Computed values

Compound & Symmetry & System & Functional & Remark & Result \\
\hline
PtSbAs & P213 & (001) slab, 15.6 Å thin film & r2SCAN meta-GGA & - & mean NN distance 2.532 Å; z_max − z_min of the slab's atomic positions 13.98 Å; smallest interatomic separation 2.436 Å \\
TlCdInBr6 & P312 & (11-20) slab, 10.5 Å thin film & HSE06 hybrid DFT & - & VBM depth below vacuum 7.6 eV \\
Ti3Ag3S8 & R-3m & neutral native Ti interstitial (Ti_i), 28-atom supercell, elemental reference states & HSE06 hybrid DFT & doubtful: it includes the strain energy of another functional's geometry & formation enthalpy -3.3 eV \\
stannite-type CuMn2InSe4 & I-42m & Ag on the Mn site (Ag_Mn), substituted fraction x = 1/8 & r2SCAN+rVV10 & - & calculated max. energy gap near EF 0.803 eV; calculated E_LUMO − E_HOMO 0.000 eV \\
Ag12InAl3 & P4/mmm & neutral missing Ag atom (v_Ag) (site 4 of 5), 32-atom supercell, elemental reference states & PET-OMAD-S (machine-learned potential) & - & formation enthalpy 0.7 eV \\
K2LiAlH6 & Fm-3m & Sr on the K site (Sr_K), substituted fraction x = 1/8 & r2SCAN meta-GGA & - & a-axis lattice constant 7.810 Å; mean dopant-site bond length (CN = 12) 2.649 Å; change in cell volume per atom 1.835 % \\
WSi & P4/nmm & (101) slab, 11.0 Å thin film & mBEEF & doubtful: it includes the strain energy of another functional's geometry & surface energy σ 2.7 J/m2 \\
In2Ga3PAs4 & Imm2 & - & DFT (PBEsol) & - & atomic volume 24 Å³/atom \\
In2GaAl3N6 & Pm & neutral native N interstitial (N_i), 24-atom host supercell & BEEF-vdW & - & calculated max. energy gap near EF 0.356 eV; calculated E_LUMO − E_HOMO 0.356 eV \\
magnesium orthosilicate (Mg2SiO4) & P-3m1 & Sb on the Si site (Sb_Si), substituted fraction x = 1/6 & PET-OMat-S (machine-learned potential) & - & substitutional energy 6.3 eV \\
MnAl3 & P42/mnm & (100) slab, 12.4 Å thin film & r2SCAN meta-GGA & - & surface energy σ 1.6 J/m2 \\
Ti2PtNiGe2 & P-4m2 & - & r2SCAN meta-GGA & - & a-axis lattice constant 4.072 Å; c 5.861 Å \\